Simulation summary

Pr5Tl3 (#140) / r2SCAN meta-GGA / total spin moment without the 4f contribution (with SOC): 0.29 μB per formula unit